Compound & Symmetry & System & Functional & Remark & Result \\
\hline
double perovskite Sr$_{2}$CaTeO$_{6}$(001) & - & O termination above 2 Sr, from the bulk band edges & DFT-r2SCAN & - & electron affinity 0.6 eV \\
titanium(III) sulfate & P$\bar{1}$ & neutral O vacancy (VO), 2i site at (0.12, 0.89, 0.76), O-rich conditions & r²SCAN+U & - & formation energy 3.1 eV \\
SrNiSn$_{3}$ & I4mm & dilute limit of Mn doping & DFT-r2SCAN & it replaces Ni; with a chemical potential of -0.42 eV for the replaced atom & heat of solution from its element 0.42 eV \\
dicalcium hexaborate & P2$_{1}$/c & F at the O position (FO), 4e (0.07, 0.2, 0.15), under optimal growth conditions for forming this defect & r²SCAN with HSE06 band edges & - & formation energy with Fermi level in mid gap 0.94 eV \\
hafnium dodecaboride & Fm$\bar{3}$m & dilute Ca at the Hf position (CaHf) & DFT-r2SCAN & with a chemical potential of -3.21 eV for the replaced atom & heat of solution from its element -2.94 eV \\
Ca$_{2}$Pt$_{6}$B(100) & Fm$\bar{3}$m & a half-occupied layer of Ca$_{2}$Pt$_{2}$ termination above Pt$_{4}$B & DFT-r2SCAN & - & work function 3.1 eV \\
antiperovskite Sr3SnO & Pm-3m & N on Sn's site & r²SCAN+rVV10 with HSE06 band edges & - & unpaired electrons (charge +1) 0.00; unpaired electrons (charge 0) 1 \\
LaPtGa$_{2}$Ge(101) & I4mm & La termination above Ga & DFT-r2SCAN & - & work function 2.4 eV \\
DyCr2Si2 & I4/mmm & (001) surface, ending in Dy over Si and, on the other side, ending in Si over 2 Cr & DFT-r2SCAN & - & mean surface energy 2.12 J/m²; mean tensile surface stress averaged over directions -0.5 N/m \\
Gd$_{2}$OSe$_{2}$(001) & Pnma & Se termination above Gd, Gd, O, Se and Se, from the bulk band edges & DFT-r2SCAN & - & electron affinity 4.2 eV \\
Ag$_{2}$HgSnS$_{4}$ & I$\bar{4}$2m & neutral Ag vacancy (VAg), Ag-rich conditions & r²SCAN+rVV10 & - & formation energy 0.8 eV \\
Cs$_{6}$K$_{3}$AlSb$_{4}$(10$\bar{1}$2) & P6$_{3}$/mmc & a half-occupied layer of Cs termination above Sb, 2 K, Cs, 2 Cs, K, Al, 2 Cs, 2 Sb and 2 Sb, from the bulk band edges & r²SCAN+rVV10 & - & electron affinity 1.1 eV \\